{"formula": "B1 CrC", "case": "(001) biaxial strain, ε = -3%", "xc": "WC", "computed band gap [eV]": 0.0}